compound, space group, system, experimental value, theory, remark, result
Cd3Zn4Se7, R3m, -1% biaxial strain in the (0001) plane, -, Stillinger-Weber (force field), -, "strain energy per atom 2.048 meV atom⁻¹; average in-plane normal stress (+ tensile, − compressive) -1.330 GPa"
monoclinic Na2 Sc1 Te4 Y1, P2/m, -, -, PBEsol, -, formation energy -1.2 eV/atom
CoPtSe4, P2/m, +1.5% uniaxial strain along [010], -, HSE06, -, DOS within ~0.2 eV of EF 0.232 states/eV per atom
In3AlPAs3, R3m, -3% uniaxial strain along [1-100], -, MACE-MPA-0 (machine-learned potential), -, strain energy per atom 5.127 meV atom⁻¹; uniaxial normal stress (compression negative) -1.977 GPa
HfTaNbIr, F-43m, -, -, HSE06, -, calculated VBM–CBM gap 0.0 eV
triclinic P3 Pb1 Sb1 Sn2 Zn1, P1, -1% equibiaxial strain in (100), -, HSE06, -, volume per atom 27 Å³ per atom
orthorhombic Mo1 Ni2 Ru1, Pmm2, -, -, PBEsol, -, DOS within ~0.2 eV of EF 0.988 states/eV per atom; ⟨vF⟩ 2.607 10⁵ m/s; Hill shear modulus 106.5 GPa; aggregate Young's modulus Y (VRH) 283.1 GPa; ħω_p (directional average) 4.578 eV; mean ρ0 × λ over crystal directions 8.025 10⁻¹⁶ Ω m²
tetragonal As1 Ga2 In1 P2, I-4m2, -, -, LDA, doubtful: it includes the strain energy of another functional's geometry, formation energy -0.3 eV/atom
tetragonal ordered Sn0.3Si0.7, I-4m2, -, -, MS1, -, DOS within ~0.2 eV of EF 0.093 states/eV per atom
hexagonal Ag1 Hf1 Sn1, P6_3mc, -, -, BLYP, doubtful: it includes the strain energy of another functional's geometry, formation energy 0.1 eV/atom
tetragonal Cs2 I4 Se1, I4/mmm, "ε_biax = +3% in the (001) plane, all other strains zero", -, r2SCAN+D4, without LO-TO splitting, highest phonon wavenumber at q = 0 (without LO–TO splitting) 136 cm⁻¹
K2HgSiSe4, I-42m, -2.4% uniaxial strain along [001], -, mBJ, -, calculated minimum vertical band gap 2.649 eV
tetragonal Al1 As1 Bi1 P1, P-4m2, -, -, LDA, without LO-TO splitting, highest phonon wavenumber at q = 0 (without LO–TO splitting) 387 cm⁻¹
AuAgBi4, P4/mmm, -, -, r2SCAN, -, incompressibility 66 GPa
AgSnGaF6, P3, -3% biaxial strain in the (0001) plane, -, PBEsol, -, "lowest zone-centre optic mode frequency (negative when imaginary) 71.22 cm⁻¹; relative permittivity εr (electronic contribution, averaged over directions) 3.280; directionally averaged long-wavelength refractive index 1.811; optical anisotropy Δn (ne − no) -0.097"
rhombohedral Cr2 Ta3, R-3m, -, -, r2SCAN, -, lowest zone-centre optic mode frequency (negative when imaginary) 142.5 cm⁻¹
monoclinic Al2 As1 Ga1 In1 P3, Cm, -, -, rev-vdW-DF2, -, calculated VBM–CBM gap 1.4 eV
L11 PtCu, R-3m, -, -, LDA (VWN), -, calculated VBM–CBM gap 0.0 eV
Cs2NaIrCl6, P-3m1, -, -, PBEsol, -, formation energy -1.5 eV/atom
trigonal Cl6 Li1 Rb1 Sn1, P312, at 4 gigapascals, -, BLYP, -, "relative permittivity εr (electronic contribution, averaged over directions) 2.992; directionally averaged long-wavelength refractive index 1.730; optical anisotropy Δn (ne − no) -0.056"
zinc-blende beryllium telluride, -, +0.5% equibiaxial strain in (111), unstrained BeTe (F-43m): band gap = 2.8 eV, HSE06, -, calculated VBM–CBM gap 2.7 eV
TaNTe, R-3m, -, -, vdW-DF-cx, -, calculated VBM–CBM gap 0.0 eV
hexagonal ordered GaSe0.75S0.25, P6_3mc, +1.2% equibiaxial strain in (0001), -, rVV10, -, volume per atom 25 Å³ per atom
tetragonal Ca1 Li2 O1 Te1, P4/mmm, -, -, r2SCAN+D4, -, calculated minimum vertical band gap 2.497 eV